1. L12 Pd$_{3}$Ti (Pm$\bar{3}$m), -3% biaxial strain in the (111) plane: hybrid DFT (HSE06) density of states within about 0.2 eV of the Fermi energy 0.263 states/eV per atom, average Fermi velocity 3.846 10⁵ m/s